[HSE06 hybrid DFT] monoclinic ZrO2 in P21/c, Ca on Zr's site next to Si on Zr's site, charge -1, spin 1/2, about C1 symmetry, nucleus: Zr with 7 O at 2.07 to 2.26 Å, 2.26 Å from the atom with the most spin (remark: this charge is never the stable one; the isotropic part is numerically unsure by about 3 MHz; the isotropic part lacks core polarization): ⁹¹Zr isotropic hyperfine coupling constant = 12.1 MHz
[HSE06 hybrid DFT] HZO (HfZrO4) in No. 7, Sr atom occupying a Hf lattice site paired with a Ti atom occupying a Hf lattice site, polar orthorhombic phase, Hf and Zr in alternate (001) planes, charge -1, spin 1/2, about C1 symmetry, nucleus: Zr with 7 O at 2.02 to 2.30 Å, 3.97 Å from the atom with the most spin (remark: this charge is never the stable one; the isotropic part is numerically unsure by about 3 MHz; the isotropic part lacks core polarization): ⁹¹Zr isotropic hyperfine coupling constant = -18.8 MHz